{"compound": "SrMgPd", "space_group": "No. 62", "method": "r²SCAN", "volume [Å³ per atom]": 24.9}
{"compound": "NaZnGa", "space_group": "No. 44", "method": "r²SCAN", "volume [Å³ per atom]": 19.9}
{"compound": "beta-CoAl", "method": "r²SCAN", "volume [Å³ per atom]": 11.4}
{"compound": "Ba2CrNbO6", "space_group": "No. 194", "method": "r²SCAN+U", "volume [Å³ per atom]": 13.5}